[r2SCAN meta-GGA] amorphous gallium-zinc oxide (1:1 Ga:Zn), Zn atom (bonded to 4 O; 3.93 Å from the defect) at an O vacancy (charge 0; the missing O was bonded to 1 Ga and 2 Zn; nearest metals Ga at 1.4 Å, Zn at 1.5 Å, Zn at 1.8 Å, Ga at 3.3 Å and Ga at 3.4 Å) (remark: such values missed their lab check; a learned potential made the glass; the sign means little, as η is near 1): zinc-67 quadrupolar coupling C_Q = -7.8 MHz, quadrupole asymmetry parameter η = 0.97
[LAK on r2SCAN+rVV10 geometries] hexagonal MoTe2 (2H, P63/mmc) with 6.25% S occupancy of the Te site (1.6×10²¹ S atoms/cm³), periodically doped bulk layered solid, neutral dopants, cell held at the pristine r2SCAN+rVV10 size and shape, no spin-orbit interaction (remark: not checked against measurements): undoped-host energy of the K conduction-band valley measured from the conduction band minimum = 0.171 eV, energy separation of the K valence valley below the VBM in the pristine host = 0.025 eV, change in the K-point valence valley depth below the VBM due to doping = 0.103 eV
[HSE06 ΔSCF on r2SCAN+rVV10 geometries] fluorinated ZnO(10-10) (wurtzite) with F at 11.9 per nm², F atom (in F5Mo; bonded to Mo, and to Zn of the surface; F-Mo 1.98 Å, F-surface Zn 2.13 Å) of reacted MoF6 (split into F5MoO (with O from the slab, on Zn) and F (on Zn)), adsorbed at a surface density of 0.75 × 10¹⁴ per cm² (remark: not checked against measurements; the surface is metastable, as it has a lower form; other products may be lower): F 1s core-level shift (CLS) from the line of F bound to Mo in gas-phase MoF6 = -1.16 eV
[optB88-vdW//rev-vdW-DF2] SiFCH3 adsorbed on Si-terminated ZrSi2(021) (axes c < a < b) (remark: the same calculation in rev-vdW-DF2 missed its lab check): formation energy w.r.t. CH4(g) + SiH4(g) + HF(g) + H2(g) = -1.77 eV
[HSE06 hybrid DFT] near-interface N interstitial in Si4O5N2/Si(001), depth 1.5 Å into Si measured from interface 2, 3 Si neighbours bonded at charge +1, 2 Si at charge -1, Fermi energy at the Si VBM, N2-molecule reference (remark: one site in one model; not checked against measurements): E_f (q = -1) = 0.95 eV
[r2SCAN with HSE06 band edges] monoclinic ordered Sc0.125Al0.875N (space group Cm), Pd substitutional on Sc, atomically ordered alloy (remark: such peaks were too low in GaN): vertical emission energy for radiative hole capture by the -1 state = 2.51 eV
[DFT (PBEsol)] α-cristobalite SiO2(101) with 4.9 NH2 per nm², band of the N-C stretch of CH2 bonded to C and N (mixed with the N-C stretch of CH3 bonded to N; 2 modes per cell) at the reacting site after the step N-H* + Hf(NEtMe)4 → N-Hf(NEtMe)3* + HNEtMe, 1.6 nm² cell (remark: not checked against measurements; one of several forms of this termination; the product may have lower forms): out-of-plane IR intensity per cell = 28 km/mol
[HSE06 hybrid DFT] (001) silicon with ZrO2 over an interlayer of SiO2, O atom (bonded to 2 Si at 1.59 to 1.67 Å with an angle of 138°; 1.6 Å from the defect's centre; 0.1 Å into the Si from the Si/SiO2 interface at the channel's lower face) at a Si dangling bond (backed by two Si and one O) (charge +1; 1.0 Å into the Si from the Si/SiO2 interface at the channel's lower face) in a stack (remark: one small model of the interface): IAO partial charge on O in the ground state = -0.86 e